Computed values

compound; symmetry; theory; result
tetragonal CaZnO2; P4/mmm; OFR2; density of states within about 0.2 eV of the Fermi level 0.074 states/eV per atom
tetragonal NaLiCdTiO4; I-4; SevenNet-l3i5+D3(BJ) (machine-learned potential); volume 13.5 Å³ per atom
rhombohedral Y3Ag3ZrTe8; R-3m; r2SCAN; hole mass (harmonic mean over directions) 0.256 m_e
monoclinic LaGdY2Bi2; C2/m; PBEsol; volume 29.0 Å³ per atom